At the rev-vdW-DF2//r²SCAN+rVV10 level, tetrakis(tert-butoxo)hafnium adsorbed on a full inhibitor layer of butanal (bound by butanal → C4H8O*; 0.9 per nm²) on amorphous Si3N4 with 4.3 NH2 and 4.3 NH per nm² (1.16 nm² cell) (remark: not checked against measurements; crowded by its periodic images; one patch of a glass that a learned potential made; the slab has a lower form) shows an E_ads of the molecule (negative = bound) of -1.23 eV. According to optB88-vdW//r²SCAN+rVV10, (cyclopentadienyl)tris(dimethylamido)hafnium adsorbed on a full inhibitor layer of butanal (bound by butanal → C4H7O* + ½ H2; 3.8 per nm²) on bare Ru(0001) surface (1.57 nm² cell) (remark: not checked against measurements) has an E_ads of the molecule (negative = bound) of -0.96 eV. At the optB88-vdW//r²SCAN+rVV10 level, tricarbonyl(cycloheptatriene)molybdenum adsorbed on a full inhibitor layer of aniline (bound by aniline → C6H6N* + ½ H2; 2.0 per nm²) on bare W(110) (1.48 nm² cell) (remark: not checked against measurements) shows an E_ads of the molecule (negative = bound) of -0.90 eV. At the r²SCAN+rVV10 level, acetylacetone (enol) adsorbed on hydroxylated (-111) surface of monoclinic ZrO2, with 4.5 bridging OH groups per nm² (1.33 nm² cell) (remark: not checked against measurements) shows an E_ads of the molecule (negative = bound) of -1.27 eV. According to r²SCAN+rVV10, bis(ethylcyclopentadienyl)ruthenium adsorbed on a full inhibitor layer of bis(dimethylamino)dimethylsilane (bound by SiMe2(NMe2)2 + H* → SiC4H12N* + C2H7N; 2.1 per nm²) on amorphous SiO2 with 4.1 OH per nm² (1.45 nm² cell) (remark: not checked against measurements; one patch of a glass that a learned potential made; the slab has a lower form) has an E_ads of the molecule (negative = bound) of -0.79 eV. At the HSE06-D3(BJ)//r²SCAN+rVV10 level, benzenethiol adsorbed on amorphous Al2O3 surface bearing 7.2 OH groups per nm² (1.11 nm² cell) (remark: not checked against measurements; one patch of a glass that a learned potential made; the slab has a lower form) shows an E_ads of the molecule (negative = bound) of -1.21 eV. According to r²SCAN+rVV10, C6H6 adsorbed on bare Cu(111) surface (0.88 nm² cell) has an E_ads of the molecule (negative = bound) of -0.79 eV. At the r²SCAN+rVV10 level, H2 adsorbed on amorphous HfO2 with 6.7 OH per nm², carrying the product of O-H* + RuO4 → O-RuO3(OH)* (1.19 nm² cell) (remark: not checked against measurements; one patch of a glass that a learned potential made) shows an E_ads of the molecule (negative = bound) of -0.12 eV. At the r²SCAN+rVV10 level, bis(ethylcyclopentadienyl)ruthenium adsorbed on a full inhibitor layer of butylphosphonic acid (bound by BuPO3H2 → PC4H10O3* + ½ H2; 5.6 per nm²), less one molecule per cell, on TiN (100), bare (1.78 nm² cell) (remark: not checked against measurements) shows an E_ads of the molecule (negative = bound) of -0.63 eV. According to rev-vdW-DF2//r²SCAN+rVV10, HfCl4 adsorbed on a full inhibitor layer of acetic acid (bound by AcOH + OH* → C2H3O2* + H2O; 5.6 per nm²), less one molecule per cell, on Cu2O(100) with 5.6 bridging OH/nm² (model of native copper oxide) (1.43 nm² cell) (remark: not checked against measurements; includes a rearrangement of the surface) has an E_ads of the molecule (negative = bound) of -1.34 eV. At the r²SCAN+rVV10 level, MoOCl4 adsorbed on bare NiSi(010), in the setting Pnma, whose b is the shortest axis (1.13 nm² cell) (remark: not checked against measurements; the slab has a lower form) shows an E_ads of the molecule (negative = bound) of -4.64 eV.